Simulation summary

r2SCAN+rVV10 gives the etch step Br2(g) → Br (on 1 O and 2 Sr) + Br (on 2 Sr) (Br2 breaking its Br-Br bond) on clean tetragonal SrTiO₃(001) with SrO as the outermost layer (surface area of 1.21 nm² per cell) a QTAIM charge of the reacting Sr atom in the transition state of 1.63 e and a QTAIM charge of the reacting O atom in the transition state of -1.06 e.